{"formula": "TaMoC2", "sg": "P-6m2, No. 187", "xc": "LDA", "DOS near EF (about ±0.2 eV) [states/eV per atom]": 0.491, "Fermi-surface average of vF [10⁵ m/s]": 3.745, "Hill-averaged shear modulus GH [GPa]": 195.0, "E_VRH [GPa]": 493.7, "C11 [GPa]": 579.9, "C12 [GPa]": 234.6}